Computed values

(110)-oriented intermetallic W2Cr surface [I4/mmm], 10.8-Å-thick slab; DFT-HSE06 (remark: doubtful: it includes the strain energy of another functional's geometry); surface energy γ 3.72 J m-2
RbHgBr3 (rubidium mercury bromide) [C2/m], (001) facet, 20.4-Å-thick slab; DFT-PBEsol; surface energy γ 0.07 J m-2
(010)-oriented ordered Cd0.2Hg0.4Zn0.4Se surface [Imm2], 4.2-Å-thick slab; HISS (remark: doubtful: it includes the strain energy of another functional's geometry); surface energy γ 0.23 J m-2
Ta3Nb2VC6 (tantalum niobium vanadium carbide) [C2/m], (010) facet, 9.3-Å-thick slab; PET-OMat-S (machine-learned potential); surface energy γ 2.83 J m-2
V3Mo2Ru [Cmmm], (010) surface, 19.2 Å film; DFT-PBEsol; surface energy γ 3.01 J m-2
trigonal Na3InCl6 [P-31c], (0001) surface, 12.4 Å film; DFT-HSE06; surface energy γ 0.09 J m-2
SrScCuTe3 (strontium scandium copper telluride) [Cmcm], (110) facet, 8.0-Å-thick slab; DFT-PBEsol; surface energy γ 0.54 J m-2
Tl2Pb2Se3 (thallium lead selenide) [C2/m], (110) facet, 4.1-Å-thick slab; GAM (remark: doubtful: it includes the strain energy of another functional's geometry); surface energy γ 0.16 J m-2
Zr3Ti3SiAs2 [P-62m], (10-10) surface, 6.0 Å film; DFT-HSE06 (remark: doubtful: it includes the strain energy of another functional's geometry); surface energy γ 2.02 J m-2
Hf6CoPd2 [Amm2], (010) surface, 6.9 Å film; r²SCAN+rVV10 (remark: doubtful: it includes the strain energy of another functional's geometry); surface energy γ 1.86 J m-2
SrPdSi (strontium palladium silicide) [P2_13], (001) facet, 9.7-Å-thick slab; vdW-DF (remark: doubtful: it includes the strain energy of another functional's geometry); surface energy γ 1.07 J m-2
(010)-oriented monoclinic TbHO2 surface, 7.3-Å-thick slab; DFT-PBEsol; surface energy γ 0.97 J m-2
Ni2GaS3 (nickel gallium sulfide) [Cc], (010) facet, 10.8-Å-thick slab; DFT-PBEsol; surface energy γ 0.59 J m-2
Au3Cu [R-3m], (11-20) surface, 7.1 Å film; DFT-HSE06 (remark: doubtful: it includes the strain energy of another functional's geometry); surface energy γ 1.09 J m-2
(100)-oriented intermetallic Nb4Pt surface [C2/m], 13.2-Å-thick slab; DFT-PBEsol; surface energy γ 3.31 J m-2
Ta2VO6 (tantalum vanadium oxide) [C2/m], (010) facet, 7.4-Å-thick slab; DFT-r2SCAN; surface energy γ 1.10 J m-2
(0001)-oriented intermetallic Ba3Sr3Ca surface [P6_3/m], 3.4-Å-thick slab; DFT-PBEsol; surface energy γ 0.42 J m-2
(110)-oriented intermetallic V3W6Cr2 surface [C2/m], 4.2-Å-thick slab; r²SCAN+rVV10 (remark: doubtful: it includes the strain energy of another functional's geometry); surface energy γ 3.70 J m-2
(110)-oriented intermetallic RuNi2Cu2Al5 surface [P4/mmm], 4.2-Å-thick slab; DFT-HSE06 (remark: doubtful: it includes the strain energy of another functional's geometry); surface energy γ 1.68 J m-2
(110)-oriented intermetallic Y4AgZn surface [P4/mmm], 12.5-Å-thick slab; vdW-DF3-opt2 (remark: doubtful: it includes the strain energy of another functional's geometry); surface energy γ 1.06 J m-2
YScIn2N4 (yttrium scandium indium nitride) [P4mm], (110) facet, 7.0-Å-thick slab; DFT (LDA) (remark: doubtful: it includes the strain energy of another functional's geometry); surface energy γ 1.12 J m-2
(110)-oriented ordered NbW0.5Mo0.5 surface [P4/mmm], 6.8-Å-thick slab; r²SCAN+rVV10; surface energy γ 3.23 J m-2
(100)-oriented intermetallic HfPt8 surface [I4/mmm], 8.4-Å-thick slab; DFT-PBEsol; surface energy γ 2.46 J m-2
Mg3ZnO4 [Imm2], (100) surface, 3.5 Å film; HISS (remark: doubtful: it includes the strain energy of another functional's geometry); surface energy γ 1.24 J m-2
(11-20)-oriented LaOH surface [R-3m], 10.0-Å-thick slab; MACE-MPA-0 (machine-learned potential); surface energy γ 0.86 J m-2
Y2Cu2O5 [C2/m], (100) surface, 22.9 Å film; DFT (LDA) (remark: doubtful: it includes the strain energy of another functional's geometry); surface energy γ 0.95 J m-2
Ta2W3Mo4 [P-3m1], (11-20) surface, 8.9 Å film; PET-OMat-S (machine-learned potential); surface energy γ 2.93 J m-2
(001)-oriented Y2OS2 surface [P2_1/c], 10.1-Å-thick slab; DFT-HSE06; surface energy γ 0.79 J m-2
(001)-oriented intermetallic Ta2NbW3Mo6 surface [Immm], 13.4-Å-thick slab; DFT-r2SCAN; surface energy γ 3.12 J m-2
(110)-oriented intermetallic Mg3ZnAl surface [C2/m], 8.3-Å-thick slab; DFT-r2SCAN; surface energy γ 0.80 J m-2
Co2Pd [P-62m], (10-10) surface, 11.7 Å film; CHGNet 0.3.0 (machine-learned potential); surface energy γ 1.23 J m-2
(110)-oriented intermetallic TaRu2In surface [Fm-3m], 4.5-Å-thick slab; BEEF-vdW; surface energy γ 1.91 J m-2